DFT results

hybrid DFT (HSE06) gives the neutral strontium vacancy (VSr) in SrGe₂O₅ [No. 2] (48 atoms per supercell) a calculated largest spacing between adjacent energy levels near the Fermi level of 2.256 eV, a calculated HOMO-LUMO gap of 1.620 eV, a net μ_spin per cell of 2 μB and a largest local spin magnetic moment μ_spin of 0.778 μB. Experiment gives Nb2O5 (phase not stated) a band gap of 3.4 eV (n-type). DFT (LDA) predicts that B-Nb₂O₅ [No. 15] has a calculated largest spacing between adjacent energy levels near the Fermi level of 2.565 eV and a calculated HOMO-LUMO gap of 2.565 eV. DFT (r2SCAN) gives Zr substituting for Lu (site 2 of 3) in Lu2Te3 [R-3] (1 in 12) a calculated largest spacing between adjacent energy levels near the Fermi level of 0.608 eV and a calculated HOMO-LUMO gap of 0.000 eV. DD-r2SCANH predicts that the neutral gallium vacancy (VGa) in Ga₃Pb₃Ge₂SbO₁₄ [No. 150] (46 atoms per supercell) has a calculated largest spacing between adjacent energy levels near the Fermi level of 2.159 eV, a calculated HOMO-LUMO gap of 2.005 eV, a net μ_spin per cell of 1 μB and a largest local spin magnetic moment μ_spin of 0.252 μB. DFT (r2SCAN) predicts that W substituting for Ta in ScGe2TaO8 [I-4] (1 in 4) (remark: doubtful) has a calculated largest spacing between adjacent energy levels near the Fermi level of 2.161 eV. PBEsol+U gives Mn₂Rb₃Br₇ [No. 139] (remark: not the ground state) a calculated largest spacing between adjacent energy levels near the Fermi level of 2.187 eV and a calculated HOMO-LUMO gap of 2.187 eV. hybrid DFT (HSE06) gives TlHCl2 [P21/m] a calculated largest spacing between adjacent energy levels near the Fermi level of 4.401 eV and a calculated HOMO-LUMO gap of 4.401 eV. DD-RSH-CAM predicts that antimony replacing lead (SbPb) in TiPbO₃ [No. 11] (1/6 substitution) (remark: doubtful) has a calculated largest spacing between adjacent energy levels near the Fermi level of 2.795 eV. DD-PBE0 gives a neutral silver-on-aluminum antisite defect (AgAl) (site 1 of 2) in Al₂AgLiSe₄ [No. 82] (32 atoms per supercell) a calculated largest spacing between adjacent energy levels near the Fermi level of 2.231 eV, a calculated HOMO-LUMO gap of 0.000 eV, a net μ_spin per cell of 2 μB and a largest local spin magnetic moment μ_spin of 0.236 μB. hybrid DFT (HSE06) gives a neutral phosphorus-on-arsenic antisite defect (PAs) (site 2 of 2) in In₂PAs [No. 1] (32 atoms per supercell) a calculated largest spacing between adjacent energy levels near the Fermi level of 0.861 eV and a calculated HOMO-LUMO gap of 0.861 eV. As measured, unstrained TiO2 (anatase, I41/amd) has a band gap of 3.2 eV. PBE0 predicts that anatase (TiO₂) (-1% biaxial strain in the (001) plane) has a calculated largest spacing between adjacent energy levels near the Fermi level of 4.559 eV and a calculated HOMO-LUMO gap of 4.559 eV. r2SCAN+D3(BJ)-ATM gives Hg₂Cd₃Se₅ [No. 44] a calculated largest spacing between adjacent energy levels near the Fermi level of 0.342 eV and a calculated HOMO-LUMO gap of 0.342 eV. SG4 predicts that the neutral oxygen vacancy (VO) (next to 1 H and 1 S) in gunningite (H₂ZnSO₅) (36 atoms per supercell) has a calculated largest spacing between adjacent energy levels near the Fermi level of 3.721 eV and a calculated HOMO-LUMO gap of 3.721 eV. hybrid DFT (HSE06) gives Au substituting for Zn (site 2 of 2) in ScZn2BiO6 [R3] (1 in 8) (remark: doubtful) a calculated largest spacing between adjacent energy levels near the Fermi level of 1.432 eV. In the lab, undoped AgAlSe2 (chalcopyrite, I-42d) shows a band gap of 2.55 eV. revPBE0 predicts that Bi substituting for Ag in chalcopyrite AgAlSe2 [I-42d] (1 in 8) (remark: doubtful) has a calculated largest spacing between adjacent energy levels near the Fermi level of 1.661 eV. optB86b-vdW gives the neutral lead vacancy (VPb) (site 1 of 3) in Sn₃Pb₃Se₂Te₄ [No. 8] (36 atoms per supercell) a calculated largest spacing between adjacent energy levels near the Fermi level of 0.414 eV and a calculated HOMO-LUMO gap of 0.000 eV.